Computed values

At the optB88-vdW level, a (110)-oriented Fe₂CoAl surface (space group F4̄3m) (film thickness 4.0 Å) (remark: doubtful: it includes the strain energy of another functional's geometry) shows a surface energy of 2.4 J/m².
According to mTASK, YNiZnSi₂ (space group I4̄m2) has a density of states within about 0.4 eV of the Fermi level of 0.212 states/eV per atom.
According to hybrid DFT (HSE06), ScAg₂ZnF₇ (space group Imm2) has a calculated widest gap near the Fermi level of 3.961 eV and a calculated gap between filled and empty levels of 3.961 eV.
At the PET-OMat-S (machine-learned potential) level, a (112̄0)-oriented LaPdSi surface (space group P6₃/mmc) (film thickness 8.4 Å) shows a surface energy of 1.2 J/m².